Calculated properties

Compound; Space group; Functional; L*; Colour parameter a*; b* (CIELAB color); Chroma (C*ab)
rhombohedral Ti2V3Ni; #166; DFT (r2SCAN); 82; 1; 6; 6